Compound; Symmetry; Case; Theory; Remark; Principal ¹⁷⁷Hf hyperfine value (smallest in size) [MHz]; Principal ¹⁷⁷Hf hyperfine value (middle in size) [MHz]; Principal ¹⁷⁷Hf hyperfine value (largest in size) [MHz]
HfO2; Pca21; Al on Hf's site next to F on O's site, charge -1, spin 1/2, on the O site with 3 Hf at a mean 2.10 Å, about C1 symmetry, nucleus: Hf with 7 O at 2.04 to 2.27 Å, 5.94 Å from the atom with the most spin; hybrid DFT (HSE06); "hardly checked against measurements for such a metal; this charge is never the stable one; the electron may be partly the host's own; the orbital term is left out, and may be large; the isotropic part lacks core polarization"; 13.3; 13.6; 14.6